{"formula": "α-Al2O3", "sg": "R-3c", "case": "C on Al's site next to Si on Al's site, in its lowest form at each charge", "xc": "HSE06", "remark": "the supercell may bias an open shell's anisotropy; not checked against measurements", "lowest principal value of the elastic dipole (positive if it expands the crystal) (charge +1, Fermi level at the valence band top) [eV]": -15.3, "middle principal value of the elastic dipole (positive if it expands the crystal) (charge +1, Fermi level at the valence band top) [eV]": -15.3, "highest principal value of the elastic dipole (positive if it expands the crystal) (charge +1, Fermi level at the valence band top) [eV]": 9.0}
{"formula": "4H-SiC", "case": "sulfur–fluorine defect pair (S_C–F_i), minimum-energy configuration at every charge state", "xc": "r2SCAN", "remark": "not checked against measurements", "lowest principal value of the elastic dipole (positive if it expands the crystal) (charge +1, Fermi level at the valence band top) [eV]": 23.4, "middle principal value of the elastic dipole (positive if it expands the crystal) (charge +1, Fermi level at the valence band top) [eV]": 25.7, "highest principal value of the elastic dipole (positive if it expands the crystal) (charge +1, Fermi level at the valence band top) [eV]": 26.1}
{"formula": "monoclinic HfO2", "case": "aluminum–tantalum defect pair (AlHf–TaHf), minimum-energy configuration at every charge state", "xc": "r2SCAN", "remark": "the supercell may bias an open shell's anisotropy; not checked against measurements", "lowest principal value of the elastic dipole (positive if it expands the crystal) (charge -1, Fermi level at the valence band top) [eV]": -21.1, "middle principal value of the elastic dipole (positive if it expands the crystal) (charge -1, Fermi level at the valence band top) [eV]": -3.9, "highest principal value of the elastic dipole (positive if it expands the crystal) (charge -1, Fermi level at the valence band top) [eV]": -2.2}